DFT results

When Au replacing In in zinc-blende indium(III) arsenide (charge q = 0, 2S = 2, n_def = 1×10²⁰ cm⁻³) is calculated with HSE06 (partly with r2SCAN force constants) + T-matrix and Boltzmann transport (remark: the same calculation in r2SCAN missed its lab check; leaves out scattering by the defect's spin or reorientation; from a small supercell, whose images affect the defect strongly), the average phonon-defect relaxation rate 1/τ at 0.5 THz, force-constant change only is 2.0 ns⁻¹, the average phonon-defect relaxation rate 1/τ at 1 THz, force-constant change only is 170 ns⁻¹, the average phonon-defect relaxation rate 1/τ at 1.5 THz, force-constant change only is 57 ns⁻¹ and the average phonon-defect relaxation rate 1/τ at 2 THz, force-constant change only is 60 ns⁻¹.
We ran HSE06 (partly with r2SCAN force constants) + T-matrix and Boltzmann transport on interstitial Si in beta-gallium(III) oxide (space group C2/m, No. 12) (charge +4, defect conc. 1E20 cm-3, w/o free-carrier scattering) (remark: the same calculation in r2SCAN missed its lab check on dopants that give free carriers; the defect's scattering is probably a little low; rough, as a distortion around the defect is nearly unstable) and found that its average phonon-defect relaxation rate 1/τ at 1.5 THz, force-constant change only is 120 ns⁻¹, its average phonon-defect relaxation rate 1/τ at 2 THz, force-constant change only is 230 ns⁻¹, its average phonon-defect relaxation rate 1/τ at 3 THz, force-constant change only is 310 ns⁻¹, its average phonon-defect relaxation rate 1/τ at 4 THz, force-constant change only is 240 ns⁻¹ and its average phonon-defect relaxation rate 1/τ at 6 THz, force-constant change only is 230 ns⁻¹.
We ran HSE06 (partly with r2SCAN force constants) + T-matrix and Boltzmann transport on Bi on Mg's site in MgO (space group Fm-3m) (charge +3, no free-carrier scattering, 1e20 defects/cm³) (remark: the same calculation in r2SCAN missed its lab check on dopants that give free carriers; the defect's scattering is probably a little low) and found that its average phonon-defect relaxation rate 1/τ at 2 THz, force-constant change only is 0.38 ns⁻¹, its average phonon-defect relaxation rate 1/τ at 3 THz, force-constant change only is 1.9 ns⁻¹, its average phonon-defect relaxation rate 1/τ at 4 THz, force-constant change only is 4.5 ns⁻¹, its average phonon-defect relaxation rate 1/τ at 6 THz, force-constant change only is 25 ns⁻¹, its average phonon-defect relaxation rate 1/τ at 8 THz, force-constant change only is 140 ns⁻¹ and its average phonon-defect relaxation rate 1/τ at 12 THz, force-constant change only is 240 ns⁻¹.
When Fe replacing Sn in rutile stannic oxide (charge state -1, 5 unpaired electrons, free-carrier scattering neglected, defect concentration 1 × 10²⁰ cm⁻³) is calculated with HSE06 (partly with r2SCAN force constants) + T-matrix and Boltzmann transport (remark: the same calculation in r2SCAN missed its lab check on dopants that give free carriers; the defect's scattering is probably a little low; leaves out scattering by the defect's spin or reorientation), the average phonon-defect relaxation rate 1/τ at 1.5 THz, force-constant change only is 0.14 ns⁻¹, the average phonon-defect relaxation rate 1/τ at 2 THz, force-constant change only is 0.50 ns⁻¹, the average phonon-defect relaxation rate 1/τ at 3 THz, force-constant change only is 9.9 ns⁻¹, the average phonon-defect relaxation rate 1/τ at 4 THz, force-constant change only is 33 ns⁻¹, the average phonon-defect relaxation rate 1/τ at 6 THz, force-constant change only is 26 ns⁻¹ and the average phonon-defect relaxation rate 1/τ at 8 THz, force-constant change only is 37 ns⁻¹.
When Co replacing B in boron nitride (BN) (space group F-43m, No. 216) (charge q = 0, 2S = 2, n_def = 1×10²⁰ cm⁻³) is calculated with r2SCAN + T-matrix and Boltzmann transport (remark: this method missed its lab check; leaves out scattering by the defect's spin or reorientation; rough, as its electronic state depends on the k-points; the force constants are rough), the average phonon-defect relaxation rate 1/τ at 3 THz, force-constant change only is 0.57 ns⁻¹, the average phonon-defect relaxation rate 1/τ at 4 THz, force-constant change only is 2.1 ns⁻¹, the average phonon-defect relaxation rate 1/τ at 6 THz, force-constant change only is 16 ns⁻¹, the average phonon-defect relaxation rate 1/τ at 8 THz, force-constant change only is 110 ns⁻¹, the average phonon-defect relaxation rate 1/τ at 12 THz, force-constant change only is 230 ns⁻¹ and the average phonon-defect relaxation rate 1/τ at 16 THz, force-constant change only is 130 ns⁻¹.
We ran PBEsol (partly with r2SCAN force constants) + T-matrix and Boltzmann transport on interstitial Ti in w-aluminum nitride (charge state +2, 2 unpaired electrons, free-carrier scattering neglected, defect concentration 1 × 10²⁰ cm⁻³) (remark: the same calculation in r2SCAN missed its lab check on dopants that give free carriers; the defect's scattering is probably a little low; leaves out scattering by the defect's spin or reorientation) and found that its average phonon-defect relaxation rate 1/τ at 2 THz, force-constant change only is 0.61 ns⁻¹, its average phonon-defect relaxation rate 1/τ at 3 THz, force-constant change only is 5.2 ns⁻¹, its average phonon-defect relaxation rate 1/τ at 4 THz, force-constant change only is 43 ns⁻¹, its average phonon-defect relaxation rate 1/τ at 6 THz, force-constant change only is 89 ns⁻¹, its average phonon-defect relaxation rate 1/τ at 8 THz, force-constant change only is 160 ns⁻¹ and its average phonon-defect relaxation rate 1/τ at 12 THz, force-constant change only is 210 ns⁻¹.
When Y on Zn's site in ZnInGaO4 (space group R3m) (ordered model, charge +1, no free-carrier scattering, 1e20 defects/cm³) is calculated with r2SCAN + T-matrix and Boltzmann transport (remark: this method missed its lab check on dopants that give free carriers; the defect's scattering is probably a little low; the real, disordered material conducts heat much less well), the average phonon-defect relaxation rate 1/τ at 0.5 THz, force-constant change only is 0.059 ns⁻¹, the average phonon-defect relaxation rate 1/τ at 1 THz, force-constant change only is 0.94 ns⁻¹ and the average phonon-defect relaxation rate 1/τ at 1.5 THz, force-constant change only is 8.0 ns⁻¹.
When Cr replacing In in cubic indium(III) oxide (In site symmetry C2, defect charge 0, 3 unpaired e⁻, N_def = 1e20 cm^-3) is calculated with HSE06 (partly with r2SCAN force constants) + T-matrix and Boltzmann transport (remark: the same calculation in r2SCAN missed its lab check; leaves out scattering by the defect's spin or reorientation), the average phonon-defect relaxation rate 1/τ at 0.5 THz, force-constant change only is 0.0033 ns⁻¹, the average phonon-defect relaxation rate 1/τ at 1 THz, force-constant change only is 0.056 ns⁻¹, the average phonon-defect relaxation rate 1/τ at 1.5 THz, force-constant change only is 0.31 ns⁻¹, the average phonon-defect relaxation rate 1/τ at 2 THz, force-constant change only is 1.2 ns⁻¹, the average phonon-defect relaxation rate 1/τ at 3 THz, force-constant change only is 9.1 ns⁻¹ and the average phonon-defect relaxation rate 1/τ at 4 THz, force-constant change only is 16 ns⁻¹.
When interstitial As in 4H-silicon carbide (space group P63mc, No. 186) (4H polytype, neutral, 1 unpaired electron(s), 1e20 defects/cm³) is calculated with HSE06 (partly with r2SCAN force constants) + T-matrix and Boltzmann transport (remark: the same calculation in r2SCAN missed its lab check; leaves out scattering by the defect's spin or reorientation; from a small supercell, whose images affect the defect strongly), the average phonon-defect relaxation rate 1/τ at 2 THz, force-constant change only is 0.54 ns⁻¹, the average phonon-defect relaxation rate 1/τ at 3 THz, force-constant change only is 3.0 ns⁻¹, the average phonon-defect relaxation rate 1/τ at 4 THz, force-constant change only is 12 ns⁻¹, the average phonon-defect relaxation rate 1/τ at 6 THz, force-constant change only is 150 ns⁻¹, the average phonon-defect relaxation rate 1/τ at 8 THz, force-constant change only is 180 ns⁻¹ and the average phonon-defect relaxation rate 1/τ at 12 THz, force-constant change only is 110 ns⁻¹.
We ran r2SCAN + T-matrix and Boltzmann transport on interstitial H in ZnTe (space group F-43m) (charge -1, no free-carrier scattering, 1e20 defects/cm³) (remark: this method missed its lab check on dopants that give free carriers; the defect's scattering is probably a little low; rough, as an atom is too loosely held to be harmonic) and found that its average phonon-defect relaxation rate 1/τ at 0.5 THz, force-constant change only is 1.2 ns⁻¹, its average phonon-defect relaxation rate 1/τ at 1 THz, force-constant change only is 38 ns⁻¹, its average phonon-defect relaxation rate 1/τ at 1.5 THz, force-constant change only is 50 ns⁻¹ and its average phonon-defect relaxation rate 1/τ at 2 THz, force-constant change only is 59 ns⁻¹.
When interstitial B in silicon-I (charge -1, defect conc. 1E20 cm-3, w/o free-carrier scattering) is calculated with PBEsol (partly with r2SCAN force constants) + T-matrix and Boltzmann transport (remark: the same calculation in r2SCAN missed its lab check on dopants that give free carriers; rough, as its electronic state depends on the k-points; sensitive to a small gap between the defect's levels), the average phonon-defect relaxation rate 1/τ at 1 THz, force-constant change only is 0.63 ns⁻¹, the average phonon-defect relaxation rate 1/τ at 1.5 THz, force-constant change only is 4.6 ns⁻¹, the average phonon-defect relaxation rate 1/τ at 2 THz, force-constant change only is 31 ns⁻¹, the average phonon-defect relaxation rate 1/τ at 3 THz, force-constant change only is 110 ns⁻¹, the average phonon-defect relaxation rate 1/τ at 4 THz, force-constant change only is 120 ns⁻¹ and the average phonon-defect relaxation rate 1/τ at 6 THz, force-constant change only is 120 ns⁻¹.
When interstitial H in zinc-blende aluminium phosphide (space group F-43m, No. 216) (charge -1, defect conc. 1E20 cm-3, w/o free-carrier scattering) is calculated with r2SCAN + T-matrix and Boltzmann transport (remark: this method missed its lab check on dopants that give free carriers; the defect's scattering is probably a little low), the average phonon-defect relaxation rate 1/τ at 1 THz, force-constant change only is 0.26 ns⁻¹, the average phonon-defect relaxation rate 1/τ at 1.5 THz, force-constant change only is 2.5 ns⁻¹, the average phonon-defect relaxation rate 1/τ at 2 THz, force-constant change only is 58 ns⁻¹, the average phonon-defect relaxation rate 1/τ at 3 THz, force-constant change only is 88 ns⁻¹, the average phonon-defect relaxation rate 1/τ at 4 THz, force-constant change only is 90 ns⁻¹ and the average phonon-defect relaxation rate 1/τ at 6 THz, force-constant change only is 45 ns⁻¹.